Computed values

Formula  Case  Functional  Remark  Base-10 logarithm of the per-site rate (s⁻¹, per free site) of barrier crossing from the gas at 1 Torr and 100 °C  Base-10 logarithm of the per-site rate (s⁻¹, per free site) of barrier crossing from the gas at 1 Torr and 200 °C  Base-10 logarithm of the per-site rate (s⁻¹, per free site) of barrier crossing from the gas at 1 Torr and 300 °C  Base-10 logarithm of the per-site rate (s⁻¹, per free site) of barrier crossing from the gas at 1 Torr and 400 °C  log10 of the surface reaction rate constant in s⁻¹, starting from the adsorbed state, at 100 °C  log10 of the surface reaction rate constant in s⁻¹, starting from the adsorbed state, at 200 °C
hydroxylated α-cristobalite SiO$_2$(101) with 4.9 single silanols per nm²  reaction O-Hf(C5H5)(NMe2)2* + MeOH → O-Hf(C5H5)(NMe2)(OMe)* + HNMe2 (co-reactant's ligand exchange; following O-H* + HfCp(NMe2)3 → O-Hf(C5H5)(NMe2)2* + HNMe2; the grafted Hf is bonded to one O of the surface), 1.63 nm² slab cell  transition-state theory on ωB97M-V//r2SCAN+rVV10  r2SCAN+rVV10 missed its lab check on barriers; a higher saddle may lie on the way; a lower path may exist  4.2  3.6  3.2  2.9  6.5  7.9